amorphous In-Ga-Zn-O (In:Ga:Zn = 1:4:1), O atom (bonded to 3 Ga; 2.89 Å from the defect) at an O vacancy holding two H (charge +2; as one H on metal and a hydroxyl; the missing O was bonded to 2 Ga and 1 Zn; nearest metals Ga at 1.8 Å, Ga at 1.9 Å, Zn at 2.6 Å, Ga at 2.9 Å and Ga at 3.7 Å) | r2SCAN (remark: such values missed their lab check; a learned potential made the glass) | C_Q (e²qQ/h) of ¹⁷O: 6.26 MHz | EFG asymmetry parameter η: 0.03
amorphous In-Ga-Zn-O (In:Ga:Zn = 10:1:1), O atom (bonded to 3 In and 1 Ga; 2.51 Å from the defect) at an O vacancy with one H 2.5 Å away (charge -1; as H on metal; the missing O was bonded to 2 In and 1 Ga; the metals nearest to the vacant site are In at 1.4 Å, Ga at 1.6 Å, In at 2.2 Å, In at 3.2 Å and In at 3.5 Å) | HSE06 on r2SCAN geometries (remark: such values missed their lab check; a learned potential made the glass; metals trap two of the electrons, and in HSE06 such forms are almost never as stable as charge +1; the sign means little, as η is near 1) | C_Q (e²qQ/h) of ¹⁷O: -2.74 MHz